At the r²SCAN level, Lu in dilute solid solution in Ti3SiN [Cmcm, orthorhombic] shows a solution energy of Lu on the Ti site of 0.34 eV, a Ti-site substitutional solution enthalpy of Lu at solute saturation of 1.12 eV and a volume change per Lu atom substituting for Ti of 8.3 Å³.